Simulation summary

With rev-vdW-DF2, we obtain for the band of the bend of CH bonded to two C and Mo (mixed with the bend of CH bonded to two C and two Mo; C-C stretch of CH bonded to two C and Mo; the 4th highest in wavenumber of 6 such; one mode per cell) at the reacting site after the step aniline → NHPh* + H* (aniline dissociates at a bond to H) on bare molybdenum (110) substrate (slab model with a cell area of 1.1 nm²) (remark: not checked against measurements; the product may have lower forms) an IR intensity per cell from the dynamic dipole normal to the surface of 0.7 km/mol.
Calculations on interstitial O in non-crystalline InGaZnO4 (site whose relaxed q = 0 state is a peroxy group, bonds in Å: first O to Ga 1.88 and Zn 2.07, second O to Zn 2.00 and 2.22) with HISS (remark: a learned potential made the glass; not checked against measurements, and a related check on crystals missed; a single hole may be bound too weakly; one site in one model; includes a lasting rearrangement of the glass; a lower form of another sort isn't counted) yield an Ec − ε(0/-1) of 1.15 eV.
With r2SCAN ΔSCF on r2SCAN+rVV10 geometries, we obtain for a C atom (in CO; bonded to O, and to 2 W of the surface) of the adsorbed product of the step Co(C5H5)(CO)* → Co(C5H5)* + CO* (earlier: CoCp(CO)2 dissociates at its bond to CO) on bare W(110) slab (at a coverage of 0.88/nm²) (remark: its lab check passed, but had no case like this; the product may have lower forms) a C 1s binding energy (referenced to the Fermi level, calibrated to one measured line) of 284.99 eV.
With r2SCAN ΔSCF on HSE06 geometries, we obtain for an O atom (bonded to 4 Ga at 1.90 to 2.19 Å; 4.8 Å from the defect's centre; 3.5 Å into the β-Ga2O3 from the interface) at an O vacancy (charge +2; 3.1 Å into the β-Ga2O3 from the interface) in a stack of amorphous Al2O3 on β-Ga2O3(-201) (remark: atoms' shifts narrowly missed their lab check; one small model of the interface; the glass has partly ordered) a core-level O 1s binding-energy shift relative to the mean line inside the β-Ga2O3 without the defect of 0.60 eV.
Calculations on an added N atom (bonded to 1 O at 1.52 Å, 1 Zn at 2.01 Å and 2 Hf at 2.12 to 2.14 Å; 0.2 Å into the amorphous HfO2 from the interface) at an O vacancy with added NH (charge +2; 0.4 Å into the amorphous In3GaZn2O8 from the interface) in a stack of amorphous HfO2 film on amorphous In3GaZn2O8 with HSE06 ΔSCF (remark: atoms' shifts narrowly missed their lab check; one small model of the interface; includes a wider rearrangement of the stack; the passivant doesn't stay bonded at the defect; a lower structure may be missing) yield a core-level N 1s binding energy (on a scale that puts the mean O 1s line of the amorphous HfO2 at 531 eV, calibrated to one measured line of each element) of 399.28 eV.
With r2SCAN on r2SCAN+rVV10 geometries, we obtain for a surface N atom (bonded to 3 Si, and to Si of the adsorbate; level with the adsorbate-free surface's top heavy atom) beside intact adsorbed SiMe2(NMe2)2 on pristine (0001) facet of β-phase Si3N4 (at a coverage of 0.67/nm²) (remark: the surface is metastable, as it has a lower form; at best metastable, as a reacted form is lower) a ground-state Bader charge of N of -2.32 e and an atoms-in-molecules (AIM) charge on N with the core vacancy present and its charge counted of -1.77 e.
Calculations on the aqueous cleavage of the Si-O bond of Si(OSiH3)(OH)2-OSiH3 (a cluster model of SiO2) by acid hydrolysis with H3O⁺ (1 further explicit water, etchant at 1 mol/L, associative path) with DLPNO-CCSD(T)/CBS//B3LYP-D4 plus ωB97M-V/SMD solvation (remark: this method missed its lab check; with so few waters the barrier may be far off) yield a maximum Gibbs energy rise from the reactants or any minimum to a later transition state at 25 °C of 83.4 kJ mol⁻¹ and a log10 of the reaction rate per bond in 1/s from the Eyring equation at 25 °C with 1 M etchant of -1.8.
Calculations on tantalum in place of an titanium atom in amorphous Ru50Ti50 (unweighted average over sites) with RPBE on r2SCAN geometries (remark: not checked against measurements; a learned potential made the glass; only 1 site gave a value) yield a substitution energy relative to bulk Ta and bulk Ti of 0.38 eV.